Simulation summary

Crystal, Space group, System, Theory, Remark, Result
amorphous Ga-Zn oxide (Ga:Zn = 5:1), -, "O atom (bonded to 2 Ga and 1 Zn; 3.69 Å from the defect) at interstitial H (charge -1; as a hydroxyl; nearest metals Ga at 2.3 Å, Ga at 2.5 Å, Ga at 2.6 Å, Zn at 2.7 Å and Ga at 2.9 Å)", r2SCAN, such values missed their lab check; a learned potential made the glass; metals trap two of the electrons, quadrupole coupling C_Q of ¹⁷O 5.66 MHz; field-gradient asymmetry η 0.30
Si etch reaction in which HF2⁻(aq) accompanied by NH4⁺(aq) cleaves the Si-Si bond of the model cluster SiHF2-SiH3, -, "3 further explicit waters, etchant at 1 mol/L, its parts already together, associative path", DLPNO-CCSD(T)/CBS//B3LYP-D4 plus ωB97M-V/SMD solvation, "this method missed its lab check; in ωB97M-V/SMD it lies below a neighboring minimum, so is no barrier from that side", "Gibbs energy of the fourth transition state relative to the separated reactants (2 H transfers, 25 °C) 38.2 kJ/mol"
w-aluminum nitride, -, "substitutional manganese impurity at the aluminum site, charge 0, spin 2, about C3v symmetry, nucleus: Al with 4 N at 1.89 to 1.92 Å, 4.93 Å from the atom with the most spin", r2SCAN on HSE06 geometries, the isotropic part lacks core polarization, isotropic ²⁷Al hyperfine coupling a 0.17 MHz; axial ²⁷Al hyperfine coupling b (A∥ = a + 2b) 0.14 MHz
rhombohedral ZnInGaO4 (indium gallium zinc oxide), "R3m, #160", "substitutional iridium impurity at the indium site, ordered model, neutral, 1e20 defects/cm³, averaged over directions", r2SCAN + T-matrix and Boltzmann transport, "this method missed its lab check; the real, disordered material conducts heat much less well", lattice thermal conductivity at 300 K (with only the defect's mass change) 21.8 W/(m K); lattice thermal conductivity at 300 K (with only the defect's force-constant change) 22.9 W/(m K)
(101)-oriented alpha-cristobalite SiO2 with 4.9 Q3 Si-OH surface sites per nm², -, "band of the antisymmetric N-C stretch of CH3 bonded to N (mixed with the rock of CH3 bonded to N; 3 modes per cell) at the reacting site after the step O-H* + Mo(NMe2)4 → O-Mo(NMe2)3* + HNMe2, 1.6 nm² cell", r2SCAN+rVV10, not checked against measurements; the product may have lower forms, "infrared intensity (per cell, field normal to the surface) 13 km/mol"
monoclinic hafnium oxide, -, "complex of a substitutional lutetium impurity at the hafnium site and a substitutional fluorine impurity at the oxygen site, charge +1, spin 1/2, on the O site with 3 Hf at a mean 2.08 Å, about C1 symmetry, nucleus: O with 3 Hf at 2.04 to 2.16 Å, 2.83 Å from the atom with the most spin", DD-PBE0 on HSE06 geometries, -, isotropic ¹⁷O hyperfine coupling a -5.60 MHz; axial ¹⁷O hyperfine coupling b (A∥ = a + 2b) -6.80 MHz; quadrupole coupling eQVzz/h of ¹⁷O -1.05 MHz; net spin on the atom (in its Voronoi cell) 0.038 electrons
Al-site Ga near the a-Al2O3/a-In3GaZn2O8 interface, -, "0.3 Å into the amorphous In3GaZn2O8 from interface 1, at a site bonded to 5 O", TASK, one site in one model; shallow levels aren't counted, stable charge across the gap of amorphous In3GaZn2O8 0.00 e
β-Si3N4, P63/m, "Hf on Si's site next to Mg on Si's site, net spin 1 μB at charge -1 and 0 μB at charge -2", HISS, "from an extrapolated curve; such barriers missed their lab check, and real ones can be far lower", classical capture barrier from the configuration-coordinate curves (hole capture at charge -2) 0.45 eV
an extra La atom in amorphous ZrB2, -, "relaxed from the largest voids, mean over sites", r2SCAN, this method missed its lab check; a learned potential made the glass; other atoms move most in some hops; single hops understate the barrier to diffusion, barrier of the easiest single hop 2.24 eV; solution energy at the easiest hop's saddle (against bulk La) 4.30 eV
isolated Mo adatom on Au(111) under 3% biaxial tensile strain, -, -, transition-state theory on PBEsol with r2SCAN+rVV10's prefactor, "not checked against measurements; the adatom is only metastable, as it can enter the surface; the adatom is metastable, as it's lower once it enters or rearranges the surface; functionals disagree on its spin", rate per path of hopping in the easiest direction (25 °C) 2.7e+10 s⁻¹; rate per path of hopping in the easiest direction (100 °C) 6.5e+10 s⁻¹
hexagonal boron nitride, -, "complex of a vacancy on the boron sublattice and a substitutional silicon impurity at the boron site, at the measured lattice, charge -1, spin 1/2, about C1 symmetry", DD-PBE0 on HSE06 geometries, -, net spin on all the B atoms 0.01 electrons; net spin on all the N atoms 0.99 electrons; net spin on all the Si atoms 0.00 electrons
a-In–Ga–Zn–O with cation ratio In:Ga:Zn = 4:2:3, -, O vacancy holding one H (charge +1), r2SCAN, not checked against measurements; a learned potential made the glass; with the core hole its sign may differ; some sites include a lasting rearrangement of the glass, "scatter (1σ) of the initial-state O 1s binding-energy shift (among 18 sites, each averaged over the O within 4 Å of the defect, relative to the same atoms without it) 0.08 eV"
the reaction iPr-amd* → CH3CH(CH3)NC(CH3)NC(CH3)CH3* + H* on Al/Cu-terminated θ-CuAl2(101), -, "iPr-amd: N,N'-diisopropylacetamidinate", optB88-vdW//rev-vdW-DF2, "the same calculation in rev-vdW-DF2 missed its lab check; the barrier may be too low, as DFT didn't follow the whole path", activation barrier from the adsorbed reactant 1.43 eV
amorphous In-Ga-O with In:Ga = 1:5, -, "O atom (neighbours Ga at 1.88 Å (which has 4 O), Ga at 1.88 Å (4 O), Ga at 1.94 Å (4 O); 2.22 Å from the defect) at an O vacancy (charge +2; the missing O was bonded to 2 In and 2 Ga; nearest metals Ga at 1.7 Å, Ga at 2.2 Å, In at 2.5 Å, In at 2.9 Å and Ga at 3.1 Å)", LAK on r2SCAN geometries, such values missed their lab check; a learned potential made the glass; includes a lasting rearrangement of the glass, quadrupole coupling C_Q of ¹⁷O 5.36 MHz; field-gradient asymmetry η 0.46
diffusion of subsurface B toward the Al/Ru-terminated RuAl(110) surface, -, "1.3 B atoms/nm², from its most stable site up to 2.15 Å deep to that on the surface", RPBE + harmonic transition-state theory on rescaled rev-vdW-DF2 geometries and vibrations, not checked against measurements, log10 of the rate constant in s⁻¹ (200 °C) 9.9; log10 of the rate constant in s⁻¹ (300 °C) 10.5; log10 of the rate constant in s⁻¹ (400 °C) 10.9
hexagonal La2O3, P-3m1, "interstitial O next to interstitial O, charge -2, at a 6-fold site of O, C1 symmetry, local vibrational mode: the 3rd highest of 6", HSE06 at r2SCAN's lattice, "its lab check passed, but had no case like this; may lie within the host's longitudinal optical band", "harmonic wavenumber (70-site cell, one k-point) 606 cm-1"
zinc-blende cadmium telluride, "F-43m, #216", "substitutional tantalum impurity at the cadmium site, net spin 1 μB at charge +2 and 2 μB at charge +1", DD-r2SCAN + one-dimensional multiphonon theory with HSE06 coupling, "other routes probably dominate; such values missed their lab check badly, and real capture can be far faster", direct multiphonon capture cross-section at 300 K (hole capture at charge +1) 8.8e-23 cm²
O vacancy near the interface of amorphous Al2O3 on single-layer MoS2, -, "6.2 Å into the amorphous Al2O3 from interface 1, total charge 0, reaction: the O vacancy + H2 → 2 H on its cations", HISS, one path at one site in one model; may include a change elsewhere in the stack; not checked against measurements, energy of the initial state relative to the neutral site alone and H2 in the gas 0.79 eV; energy of the final state relative to the neutral site alone and H2 in the gas -2.22 eV
"elementary step AlHI2* → AlI2* + H* on the Al/Cu-terminated η2-CuAl(001) surface, with cell axes ordered b < c < a", -, -, rev-vdW-DF2, -, Al-H distance in the transition state (breaking bond) 2.80 Å; magnitude of the transition state's imaginary frequency (rigid slab) 354 cm-1; net Bader charge on the adsorbate in the transition state -0.79 e; zero-point correction to the forward barrier -0.07 eV
"aqueous conversion of [WO(H3SiO4)(OH)2(H2O)2] (distorted octahedral, doublet, ligand bound by 1 O, protonated at O ×3) to [WO(H3SiO4)(OH)2(H2O)] (trigonal bipyramidal, doublet, ligand bound by 1 O, protonated at O ×3)", -, "balanced by liquid water; ligand, in any protonation state: silicate", PBE0-D3(BJ)/SMD//B3LYP-D4 with no outer waters, not checked against measurements, standard Gibbs energy change at 25 °C -12.7 kJ/mol
"acid-promoted Si-C bond cleavage of SiF3-CH2F by H3O⁺ in aqueous solution, a cluster model for as-deposited and plasma-treated low-k dielectrics", -, "3 further explicit waters, etchant at 1 mol/L, associative path", ωB97M-V/SMD//B3LYP-D4, "this method missed its lab check; in ωB97M-V/SMD it lies below a neighboring minimum, so is no barrier from that side; probably too high, as the hydronium must stay beside the bond", "Gibbs energy of the first transition state relative to the separated reactants (Si-O forms and H transfer, 25 °C) 38.9 kJ/mol"
the reaction Rh(hfac)(CO)2* → Rh(CO)2* + hfac* on Rh(211) precovered with 5.6 CH3 per nm², -, "1.78 nm² cell, hfac: hexafluoroacetylacetonate", harmonic transition-state theory on r2SCAN+rVV10//rev-vdW-DF2, "the same calculation in rev-vdW-DF2 missed its lab check on clean surfaces' barriers; a lower path may have been missed; only an estimate, as no saddle converged; the slab's lower magnetic state isn't used; may be too fast, as any rise to the separated fragments isn't counted; DFT didn't follow the whole path", "log10 of the forward rate constant in s⁻¹ (200 °C) 5.3; log10 of the forward rate constant in s⁻¹ (300 °C) 6.5; log10 of the forward rate constant in s⁻¹ (400 °C) 7.3; log10 of the reaction probability per collision from the gas (300 °C, if the layer doesn't block it) 0.0"
initially bare (001) surface of monoclinic WO3 with sulfur replacing 5.5 oxygen atoms per square nanometer, -, 1.08 nm² cell, RPBE//r2SCAN+rVV10, -, shift of the vacuum level from the unmodified surface (against the potential deep in the slab) -0.67 eV
a-In–Ga–Zn–O with cation ratio In:Ga:Zn = 1:2:1, -, "O atom (neighbours Ga at 1.82 Å (which has 4 O), Ga at 1.86 Å (4 O), In at 2.42 Å (5 O); 2.65 Å from the defect) at an O vacancy holding one H (charge -1; as H on metal; the missing O was bonded to 2 In, 1 Ga and 1 Zn; nearest metals Zn at 1.9 Å, In at 2.3 Å, In at 2.3 Å, Ga at 2.5 Å and In at 3.4 Å)", r2SCAN, "not checked against measurements; a learned potential made the glass; it may ionize in a larger cell; metals trap two of the electrons, and in HSE06 such forms are almost never as stable as charge +1; without the cell's charged background, about 0.2 eV higher per unit of positive charge; with the core hole its sign may differ", initial-state O 1s binding-energy shift (relative to its element's mean in the defect-free film) -0.23 eV; initial-state O 1s binding-energy shift (relative to the same atom without the defect) -0.31 eV
"interfacial N dangling bond backed by three Ga, with F added, in Si3N4 on the polar faces of GaN", -, "1.0 Å into the GaN from interface 2, the N face, (000-1), of GaN against Si3N4", r2SCAN, "one site in one model; the site was built around H, so may be tight; a lower structure may be missing; a nearby site is lower; a lower state of another sort isn't counted; not checked against measurements", binding energy (positive if bound) relative to interstitial F 4.9 Å into the GaN (Fermi level at the VBM of GaN) 2.28 eV
"β-Ga2O3(010), hydroxylated, terminal OH 5.8 nm⁻², bridging OH 5.8 nm⁻²", -, "reaction O-GaMe2* + O → O-GaOMe* + Me (ligand's substitution by a radical; following O-H* + GaMe3 → O-GaMe2* + CH4; the grafted Ga is bonded to one O and one OH of the surface), 1.37 nm² cell", r2SCAN+rVV10, not checked against measurements; a lower path may exist, activation barrier (from the adsorbed state) 0.38 eV; transition-state energy (relative to the separated reactants) -0.19 eV; reverse barrier (from the adsorbed products) 1.89 eV
chlorinated α-Al2O3(0001) with 5.1 terminal Cl/nm² and 5.1 bridging OH/nm², -, "reaction O-H* + ZnEt2 → O-ZnEt* + C2H6 (first ligand exchange), 1.37 nm² cell", r2SCAN+rVV10, -, length of the new Zn-O bond in the product 2.18 Å
near-interface C_O plus H in an a-HfO2/a-InGaZnO4 stack, -, 3.1 Å into the amorphous InGaZnO4 from interface 1, HSE06, one site in one model; a metastable level; the glass itself may hold the carrier; the passivant doesn't stay bonded at the defect; includes a wider rearrangement of the stack; an unsure charge correction; its depth differs with its charge; this method missed its lab check, transition level above valence band of amorphous InGaZnO4 (+6/+5) 0.66 eV
near-interface Ga dangling bond with three N back-bonds at Al2O3/Al0.25Ga0.75N(0001), -, "0.9 Å into the Al0.25Ga0.75N from interface 1, the Ga face, (0001), of Al0.25Ga0.75N against Al2O3, total charge 0, reaction: among the atoms of Ga-F + H2O, a step that breaks Ga-F, O-Al, Al-F and O-H and forms O-H, Al-O and Al-F", HSE06 + transition-state theory with a kT/h prefactor, one path at one site in one model; a more direct path may be much lower; not checked against measurements, log10 of the zero-point-corrected reverse rate per second (at 125 °C) -0.3; log10 of the zero-point-corrected reverse rate per second (at 400 °C) 5.3
magnesium aluminate spinel, -, substitutional calcium impurity at the aluminum site, DD-RSH-CAM, -, "distance from the Ca atom to its nearest neighbour, O (charge +1) 2.13 Å; displacement of the Ca atom from the lattice site (charge +1) 0.04 Å; distance from the Ca atom to its nearest neighbour, O (charge 0) 2.14 Å; displacement of the Ca atom from the lattice site (charge 0) 0.04 Å; distance from the Ca atom to its nearest neighbour, O (charge -1) 2.19 Å; displacement of the Ca atom from the lattice site (charge -1) 0.00 Å"
"Ru(0001), with a quarter layer of O in hcp hollows (2×2)", -, "band of the Ru-F stretch of F bonded to Ru and W (mixed with the skeletal bend at W bonded to five F and O; 2 modes per cell) at the reacting site after the step WF6 → WF5* + F*, 1.0 nm² cell", r2SCAN+rVV10, such values missed their lab check in r2SCAN+rVV10; the product may have lower forms, harmonic wavenumber (intensity-weighted mean) 326 cm-1
gallium in place of an copper atom in amorphous Cu50Zr50, -, mean over sites, RPBE on r2SCAN geometries, not checked against measurements; a learned potential made the glass; some hops end in hardly any well; only 1 site gave a value; sites were chosen for an easy hop of the host's atom, barrier to hop into a neighbouring Cu vacancy 0.35 eV